DFT results

Q: What does DFT-r2SCAN give for NdTl4Te5 [R-3m]?
A: The density is 7.62 g/cm³, the energy above competing phases is 56 meV/atom and the states at Fermi level is 0.37 per eV per atom.

Task: estimate the r2SCAN+rVV10 result for RbNbO3 [P4bm].
Answer: density 5.57 g/cm³ and cohesive energy 5.99 eV/atom

Task: estimate the r2SCAN+U result for MnSO4 [I4_1/amd].
Answer: density 3.76 g/cm³ and energy above competing phases 45 meV/atom
In the lab, MnSO4 (α, Cmcm) shows a density of 3.46 g/cm³ (X-ray density, from lattice constants).

Task: estimate the r2SCAN+rVV10 result for TaNa3Se2S2 [Fmm2].
Answer: density 4.08 g/cm³, energy above competing phases 16 meV/atom and cohesive energy 4.15 eV/atom